Simulation summary

Within r2SCAN-D4//ωB97X-D3(BJ), the gas-phase ligand exchange SiH2Cl2 + SiH2I2 → SiHCl2I + SiH3I (remark: not checked against measurements) is found to have an enthalpic barrier at 298 K from infinitely separated reactants along the singlet reaction path of 158.2 kJ mol⁻¹. MoO$_2$Cl$_2$ + SiH$_2$Cl$_2$ → MoO$_2$(SiHCl$_2$)Cl + HCl (silylation, gas phase) was studied in r2SCAN-D4//ωB97X-D3(BJ) (remark: not checked against measurements), where its enthalpic barrier at 298 K from infinitely separated reactants along the singlet reaction path equals 156.4 kJ mol⁻¹. the gas-phase reaction PH2(OH) → PH + H2O was studied in ωB97M(2)//PBE0-D3(BJ) (remark: not checked against measurements; the products need a change of spin), where its one-step activation enthalpy at 298 K equals 273.2 kJ mol⁻¹. Within PBE0-D3(BJ)//ωB97X-D3(BJ), gas-phase ligand exchange between SiCl$_4$ and Al(C$_2$H$_5$)$_3$ to form SiCl$_3$CH$_2$CH$_3$ and Al(C$_2$H$_5$)$_2$Cl (remark: not checked against measurements) is found to have an enthalpic barrier at 298 K from infinitely separated reactants along the singlet reaction path of 62.5 kJ mol⁻¹. Within PBE0-D3(BJ), the gas-phase reaction W((CH3)3CN)2(N(CH3)2)2 → WH((CH3)3CN)2(N(CH3)2) + CH3NCH2 (remark: the same calculation in ωB97M-V missed its lab check on main-group barriers) is found to have a ΔH‡(298 K), single step of 212.7 kJ mol⁻¹ and an activation entropy of an individual reaction step at 298 K and 1 bar of -16 J/(mol K). the gas-phase protolysis Rh(acac)3 + HCl → Rh(acac)2Cl + Hacac (Hacac: acetylacetone (enol), acac: acetylacetonate) was studied in PW6B95-D3(BJ)//ωB97X-D3(BJ) (remark: the same calculation in ωB97M-V missed its lab check on activation energies), where its enthalpic barrier at 298 K from infinitely separated reactants along the singlet reaction path equals 91.1 kJ mol⁻¹. the gas-phase reaction Ti(OEt)4 + H2 → TiH(OEt)3 + EtOH was studied in PBE0-D3(BJ) (remark: not checked against measurements; the saddle lies below the separated products), where its enthalpy of activation at 298 K (one step, relative to separated reactants) equals 128.2 kJ mol⁻¹ and its entropy of activation at 298 K and 1 bar (elementary step, from separated reactants) equals -137 J/(mol K). Within r2SCAN-D4//PBE0-D3(BJ), the gas-phase reaction cyclo[C(CH(CH3)2)CH2CH2C(CH3)CHCH] → cyclo[C(C(CH3)2)CH2CHC(CH3)CHCH] + H2 (remark: the same calculation in ωB97M-V missed its lab check on main-group barriers) is found to have a ΔH‡(298 K), single step of 403.8 kJ mol⁻¹. the gas-phase reaction RuCp(dmpd) + NH3 → Ru(dmpd)(NH2) + CpH (dmpd: 2,4-dimethylpentadienyl) was studied in ωB97M(2)//PBE0-D3(BJ) (remark: not checked against measurements; the saddle lies below the separated products; the barrier from the reactants' complex may be much higher), where its enthalpy of activation at 298 K (one step, relative to separated reactants) equals 196.6 kJ mol⁻¹. the gas-phase reaction AsH2(NEtMe) → AsH2(NHMe) + C2H4 was studied in CCSD(T)//PBE0-D3(BJ) (remark: not checked against measurements), where its one-step activation enthalpy at 298 K equals 270.6 kJ mol⁻¹. the gas-phase reaction Se(NHtBu)2 → Se(NH2)(NHtBu) + Me2C=CH2 was studied in PBE0-D3(BJ) (remark: not checked against measurements), where its one-step activation enthalpy at 298 K equals 262.6 kJ mol⁻¹ and its one-step entropy change on activation at 298 K and 1 bar equals 7 J/(mol K). RhCl(CO)$_2$ + Si$_2$H$_6$ → Rh(SiH$_3$)(CO)$_2$ + SiH$_3$Cl (silylation, gas phase) was studied in PBE0-D3(BJ)//ωB97X-D3(BJ) (remark: not checked against measurements; the saddle lies below the separated products), where its enthalpic barrier at 298 K from infinitely separated reactants along the singlet reaction path equals -92.3 kJ mol⁻¹. the gas-phase addition of CH$_4$ to WO$_2$Cl$_2$ to form W(CH$_3$O)(OH)Cl$_2$ was studied in ωB97M-V//ωB97X-D3(BJ) (remark: not checked against measurements; strong spin-orbit coupling is left out), where its enthalpic barrier at 298 K from infinitely separated reactants along the singlet reaction path equals 389.3 kJ mol⁻¹. the gas-phase reaction HfCpCl3 + SiH3NHSiH3 → Hf(N(SiH3)2)Cl3 + CpH (second reactant: a molecular model of an imide bridge; surface modeled: silicon nitride) was studied in r2SCAN-D4//ωB97X-D3(BJ) (remark: not checked against measurements; another of the model's groups binds in the highest saddle, which may lie too low), where its enthalpic barrier at 298 K from infinitely separated reactants along the singlet reaction path equals 100.5 kJ mol⁻¹. Within ωB97M-V//ωB97X-D3(BJ), the gas-phase oxidative addition Pt(CH2CHCH2)2 + Si2H6 → Pt(CH2CHCH2)2(SiH3)2 (remark: this method missed its lab check on activation energies) is found to have an enthalpic barrier at 298 K from infinitely separated reactants along the singlet reaction path of 39.8 kJ mol⁻¹. Within ωB97M-V//PBE0-D3(BJ), the gas-phase reaction Zr(OtBu)4 → Zr(OH)(OtBu)3 + Me2C=CH2 (remark: not checked against measurements) is found to have a one-step activation enthalpy at 298 K of 251.7 kJ mol⁻¹, a ΔG‡ (298 K, 1 bar), one step of 256 kJ mol⁻¹, a ΔG‡ (500 K, 1 bar), one step of 259 kJ mol⁻¹ and a ΔG‡ (700 K, 1 bar), one step of 261 kJ mol⁻¹.